Calculated properties

Task: estimate the B3LYP-D4/C-PCM result for the third transition state (TS3) on the pathway in which HF2⁻ attacks Ti(OH)2F-OTi(OH)3 (a cluster representing TiO2) in water and cleaves its Ti–O bond (3 further explicit waters, etchant at 1 mol/L, a path on which the metal first binds the new group; at this point: Ti-O breaks).
Answer: distance between the central Ti and the leaving O 3.294 Å and absolute value of the imaginary frequency 45 cm-1